Li2Hg2GeTe5 (C2) | HSE06 | computed E_g: 1.4 eV